Calculated properties

compound & symmetry & case & method & remark & result \\
\hline
rutile SnO2 & P42/mnm & Rh on Sn's site, charge +1, spin 1, about D2h symmetry, nucleus: Sn with 6 O at 2.06 to 2.07 Å, 4.77 Å from the atom with the most spin, mean of 4 alike & hybrid DFT (HSE06) & - & spin-up minus spin-down electron count in the atom's Voronoi cell 0.000 electrons \\
gas-phase dissociative ionization e⁻ + Mo(CO)4(py) → Mo(CO)3(py) + CO⁺ + 2 e⁻ & - & py: pyridine & B2GP-PLYP-D3(BJ)//ωB97X-D3(BJ) & not checked against measurements & thermochemical threshold at 0 K 15.63 eV \\
hexagonal La2O3 & - & Hf_{La}–H_{i} center, charge +2, C1 symmetry, local vibrational mode: the 3rd highest of 3 found about its light atoms, a bend or wag of H across its bond to O & RPBE at r²SCAN's lattice & - & harmonic vibrational frequency 899 1/cm \\
Ga1 In1 O4 Zn1 & P2/m, #10 & Rh_{Ga} center, Ga and Zn ordered in rows, charge -1, spin 1/2, about Cs symmetry, nucleus: O with 2 Zn at 1.92 Å, 1 Ga at 1.96 Å and 1 Rh at 2.25 Å, 2.25 Å from the atom with the most spin & hybrid DFT (HSE06) & - & principal component of A(¹⁷O) with the smallest absolute value -57.4 MHz; oxygen-17 hyperfine interaction tensor eigenvalue with the middle absolute value -57.6 MHz; largest-magnitude principal value of the ¹⁷O hyperfine tensor -101 MHz; core contribution to the ¹⁷O Fermi contact term 11.1 MHz \\
adsorbed WOF4 on tetragonal WSi2(112) (Si termination, 18.5 W/nm² preadsorbed) & - & 1.24 nm² of surface per periodic cell & RPBE//rev-vdW-DF2 & the same calculation in rev-vdW-DF2 missed its lab check on clean surfaces; an adsorbed state may be short-lived; it may split as it lands; the layer is metastable; it binds differently on the clean surface & coverage-induced change in adsorption energy from the clean surface (positive if weaker) -4.13 eV \\
fluorinated monoclinic HfO2(-111), with 18.3 F per nm² & - & surface Hf atom (bonded to 3 O and 4 F, and to C of the adsorbate; 2.2 Å below the adsorbate-free surface's top heavy atom) beside intact adsorbed AlMe3, coverage 0.76 per nm² & r²SCAN ΔSCF on r²SCAN+rVV10 geometries & its lab check passed, but had no case like this; the surface is metastable, as it has a lower form; partly dissociated, with a bond stretched by over 18%; at best metastable, as a reacted form is lower; a bond of the surface opens; less sure for a transition metal in a compound & Hf 4f7/2 core-level shift excluding final-state screening, relative to the same line of the substrate 0.49 eV \\
bare ZrN(100) & - & ordered monolayer of the phosphonic acid C12H27O3P (R-PO(OH)2 → RPO3H* + ½ H2, R = dodecyl), 3.82 molecules per nm², 2 per cell & r²SCAN+rVV10 on rev-vdW-DF2 geometries & this kind of calculation missed its lab check; such changes were mostly too negative & coating-induced work function change 0.37 eV \\
cleavage of SiH2Cl2* into SiHCl2* + H* on a CoSi2(111) slab terminated by Si and pre-covered by 0.7 iPr-dad per nm² & - & 1.49 nm² cell, iPr-dad: 1,4-diisopropyl-1,4-diazabutadiene & rev-vdW-DF2 & this method missed its lab check on clean surfaces' barriers; the saddle is mainly another motion than the bond's breaking & barrier height from the adsorbed reactant to the transition state 0.36 eV; ETS − E(separately adsorbed products) 1.53 eV; apparent activation energy relative to the gas-phase reactant -0.08 eV \\
unpassivated germanium (100) in the p(2×2) tilted-dimer structure & - & surface Ge atom (bonded to 3 Ge, and to C of the adsorbate; 0.4 Å below the adsorbate-free surface's top heavy atom; one of 2 alike) beside the adsorbed product of the step AlMe2* → AlMe* + Me* (earlier: AlMe3 monomer dissociates at its bond to Me), θ = 0.78 nm⁻² & r²SCAN+rVV10 & the product may have lower forms & smallest bonded Ge–Ge distance 2.44 Å; max. Ge-Ge bond distance 2.51 Å; Ge(surface)-C(adsorbate) bond distance 1.97 Å \\
amorphous In-Ga-Zn oxide (In:Ga:Zn = 1:2:1) & - & O atom (neighbours Ga at 1.81 Å (which has 4 O), In at 2.07 Å (4 O), In at 2.42 Å (6 O); 2.03 Å from the defect) at an O vacancy (charge +2; the missing O was bonded to 1 In and 2 Ga; nearest metals Ga at 2.0 Å, In at 2.4 Å, Ga at 3.0 Å, Ga at 3.1 Å and Ga at 3.2 Å), 1 eV broadening, energy scale calibrated to ZnO's measured peak & LAK with a full core hole on r²SCAN geometries & not checked against measurements; a learned potential made the glass & maximum cross-section σ_max of the 1st of 4 O K-edge absorption peaks 1.05 Mb; O K-edge XANES peak height (absolute cross section, 2nd of 4 peaks) 0.69 Mb; O K-edge XANES peak cross-section (peak 3 of 4) 0.68 Mb; oxygen K-edge X-ray absorption cross section at peak 4 of 4 0.44 Mb \\
α-cristobalite SiO2(101) with 4.9 single silanols per nm² & - & band of the Si-O stretch of OH bonded to Al and Si (one mode per cell) at the reacting site before the step Al-O-H* + HfCl4 → Al-O-HfCl3* + HCl (earlier: AlMe3 monomer binds at O-H and loses Me as CH4, then H2O replaces the grafted group's Me with OH, releasing CH4 (twice)), 1.6 nm² cell & r²SCAN+rVV10 & such values missed their lab check in r2SCAN+rVV10; less sure, as it couples to atoms that were held & harmonic frequency 825 1/cm; ω_harm (D in place of H) 792 1/cm \\
missing O atom with N added, near the boundary of amorphous SiO2 on amorphous InGaZnO4 (model 2) & - & 1.3 Å into the a-InGaZnO4 from interface 2 & hybrid DFT (HSE06) & one site in one model; this method missed its lab check & Fermi-contact term A_iso for N-14, atom of highest spin density, q = +4 50.8 MHz \\